SnSi3SSe7 (space group P1) / DFT-r2SCAN / calculated band gap: 2.27 eV